Simulation summary

Calculations on Cs4MgCdSe4 (I222, orthorhombic) with r²SCAN+rVV10 yield a formation energy of -1.36 eV/atom. Calculations on BaLa2S4 (I-42d, tetragonal) with r²SCAN+rVV10 yield a formation energy of -2.52 eV/atom.